At the rMS-RPBEl level, the (110) surface of PbBrI in Pnma (10.0 Å film) shows an IP of 6.1 eV. According to HISS, a (110) slab of thortveitite-type Co2As2O7 (9.9 Å film) (remark: doubtful: the cells may differ in a second way, such as a distortion that only some of them made, so their differences needn't come from the stated change) has an IP of 8.8 eV. According to vdW-DF2, a neutral H vacancy in a sheet of YHBrI (36-atom cell) (remark: doubtful) has an IP of 4.4 eV. According to vdW-DF2, a (100) slab of Rb5Cl4I in C2/m (20.5 Å film) has an IP of 4.7 eV. According to GGA-PBEsol, the (110) surface of Ga2GeS in I-42d (7.9 Å film) has an IP of 4.9 eV. According to HSE06+D3, a two-dimensional structure of Mo2SSeTe2 in Cm (1 layer) (remark: doubtful) has an IP of 5.5 eV. At the sX-LDA level, a (11-20) slab of Cd4NaP3 in R-3m (6.5 Å film) shows an IP of 5.0 eV. According to r²SCAN+SOC, the (110) surface of Ta2Se3 in P21/m (5.9 Å film) has an IP of 4.5 eV. At the TASK level, a (001) slab of Sn2GeSi in P21/m (14.0 Å film, hydrogen-capped) shows an IP of 4.5 eV. At the GGA-PBEsol level, a (110) slab of Cd4MgO5 in I4/mmm (6.9 Å film) shows an IP of 4.7 eV. At the GGA-PBEsol level, the (11-20) surface of Ba2AuP in R-3m (18.5 Å film) shows an IP of 3.3 eV. According to GGA-PBEsol, the (101) surface of Pb2SeTe in I41/amd (11.2 Å film) has an IP of 4.5 eV.